We ran r2SCAN + a Boltzmann size-effect model on hcp elemental ruthenium (monocrystalline with (101̄1) top facet, current flow along [1̄21̄0], zero surface specularity) (remark: not checked against measurements) and found that its resistivity of a 5 nm wide square wire at 295 K is 14.9 μΩ·cm, its resistivity of a 10 nm wide square wire at 295 K is 11.2 μΩ·cm and its resistivity of a 20 nm wide square wire at 295 K is 9.17 μΩ·cm.